Computed values

compound	symmetry	method	result	measured
tetragonal AlLaTe3	#119	DFT (PBEsol)	unit-cell edge length a 4.391 Å; lattice constant c 18.72 Å; ρ 5.048 g cm⁻³; ⟨dNN⟩ 2.837 Å; shortest nearest-neighbor distance 2.658 Å	-
Al5P3Sb2	R3m	DFT (PBE)	unit-cell edge length a 4.090 Å; lattice constant c 50.38 Å	-
Ge-III	-	DFT (PBEsol)	unit-cell edge length a 5.929 Å; lattice constant c 7.001 Å; ρ 5.881 g cm⁻³; ⟨dNN⟩ 2.490 Å; d_min (non-H atoms only) 2.490 Å	a = 5.93, c = 6.98 Å (γ-Ge, tetragonal, decompressed from β-Ge), density 5880 kg/m³, or 5.88 g/cm³ (γ, tP12, metastable, decompressed from high pressure)
rhombohedral GaLuO3	#155	DFT (PBE)	unit-cell edge length a 5.348 Å; lattice constant c 14.39 Å; ρ 8.180 g cm⁻³; ⟨dNN⟩ 2.072 Å; mean Ga–neighbor distance (6 nearest neighbors) 2.071 Å	GaLuO3 (phase not stated): density 8.8 g/cm³